| Crystal | Symmetry | Theory | Remark | E_f [eV per atom] |
|---|---|---|---|---|
| SrCaAu2Al2 | P-3m1 | OFR2 | - | -0.63 |
| hexagonal RbTiBr₃ | P6₃/mmc, No. 194 | rev-vdW-DF2 | doubtful: it includes the strain energy of another functional's geometry | -1.62 |
| tetragonal CoPt₃ | P4/nmm, No. 129 | BEEF-vdW | doubtful: it includes the strain energy of another functional's geometry | 0.02 |
| Nb2NiSb | P21/m | DFT (LDA) | doubtful: it includes the strain energy of another functional's geometry | -0.19 |
| AuRhSe2 | P63/mmc | DFT-PBEsol | - | -0.24 |
| trigonal Hf₂TaZrS₈ | P3m1, No. 156 | r2SCAN-L | doubtful: it includes the strain energy of another functional's geometry | -1.60 |
| AuZnGa2 | Cmcm | r2SCAN+SOC | - | -0.12 |
| rhombohedral Pt₂Se₃ | R3̄m, No. 166 | PET-OMat-S (machine-learned potential) | doubtful: it includes the strain energy of another functional's geometry | -0.36 |
| monoclinic WCr₃P₆Sb₂ | Cm, No. 8 | DFT-r2SCAN | - | -0.11 |
| monoclinic Mg₂Hg₂Zn₃CuS₈ | Pm, No. 6 | PET-OMAD-S (machine-learned potential) | - | -0.69 |
| tetragonal C₅H₁₂Se₄ | I4̄, No. 82 | DFT-HSE06 | doubtful: it includes the strain energy of another functional's geometry | -0.05 |
| orthorhombic NiGeO₃ | Cmcm, No. 63 | DFT-PBEsol | - | -1.14 |